1. film of cubic InTe(111) on cubic YNi2(111): r2SCAN+rVV10 ideal work of separation (W_sep) 2.62 J/m^2, shortest nearest-neighbour distance across the interface 2.47 Å, contact potential difference Φ(film) − Φ(substrate) 1.75 eV
2. selenium occupying the silicon site at the interface of GaP grown on (001)-oriented silicon, 1.69×10¹⁴ cm⁻²: r2SCAN segregation energy from bulk Si -0.16 eV